Simulation summary

Within DFT-PBEsol, InGaAs2 (P3m1) is found to have a V/N of 25.4 Å3/atom.
zinc-blende SnC(110) (F-43m) (3.6 Å film with H-terminated surfaces) was studied in GLLB-SC, where its calculated minimum direct band gap equals 4.947 eV.